compound & system & theory & remark & thermodynamic energy threshold E$_{thr}$ at 0 K [eV] \\
\hline
gas-phase dissociative ionization e⁻ + Ga(MeCp) → Ga⁺ + MeCp + 2 e⁻ & - & ωB97M-V//ωB97X-D3(BJ) & not checked against measurements & 9.41 \\
gas-phase dissociative electron attachment e⁻ + Hhfac → hfac⁻ + H & parent molecule: hexafluoroacetylacetone (enol), hfac: the neutral radical of the hexafluoroacetylacetonato ligand & PBE0-D3(BJ)//ωB97X-D3(BJ) & not checked against measurements & 0.16 \\
the gas-phase dissociative electron attachment e⁻ + SiCl3(dmp) → SiCl2(dmp)⁻ (as loosely held pieces) + Cl & dmp: 3-dimethylaminopropyl & PBE0-D3(BJ)//ωB97X-D3(BJ) & not checked against measurements & 2.64 \\
gas-phase dissociative electron attachment e⁻ + Al(MeCp) → Al⁻ + MeCp & - & ωB97M-V//ωB97X-D3(BJ) & not checked against measurements & 3.68 \\
gas-phase dissociative electron attachment e⁻ + SiMeF → SiF + CH3⁻ & - & r2SCAN-D4//ωB97X-D3(BJ) & not checked against measurements & 3.12 \\
gas-phase dissociative electron attachment e⁻ + Hf(SiMe3)(OMe)3 → Hf(SiMe3)(OMe)2 + OCH3⁻ & - & B2GP-PLYP-D3(BJ)//ωB97X-D3(BJ) & not checked against measurements & 4.10 \\
gas-phase EI fragmentation pathway WHF$_{3}$ + e⁻ → WHF$_{2}$ + F⁺ + 2e⁻ & - & r2SCAN-D4//ωB97X-D3(BJ) & not checked against measurements; a ground state's spin is unsure & 23.19 \\
gas-phase dissociative ionization e⁻ + InMe2(acac) → InMe2⁺ + acac + 2 e⁻ & acac: acetylacetonato & PBE0-D3(BJ)//ωB97X-D3(BJ) & not checked against measurements & 9.79 \\
gas-phase EI fragmentation pathway TaOCl$_{2}$ + e⁻ → TaCl$_{2}$ + O⁺ + 2e⁻ & - & r2SCAN-D4//ωB97X-D3(BJ) & not checked against measurements; a ground state's spin is unsure & 21.92 \\
gas-phase NH$_{2}$⁺ formation via e⁻ + AlF(NH$_{2}$)$_{2}$ → AlF(NH$_{2}$) + NH$_{2}$⁺ + 2e⁻ & - & ωB97M-V//ωB97X-D3(BJ) & not checked against measurements & 15.79 \\
gas-phase EI fragmentation pathway TaOI + e⁻ → TaI + O⁺ + 2e⁻ & - & PBE0-D3(BJ)//ωB97X-D3(BJ) & not checked against measurements; a ground state's spin is unsure & 21.95 \\
gas-phase ion-pair formation e⁻ + HfCl3(NEt2) → HfCl2(NEt2)⁺ (rearranged) + Cl⁻ + e⁻ & - & r2SCAN-D4//ωB97X-D3(BJ) & not checked against measurements & 8.06 \\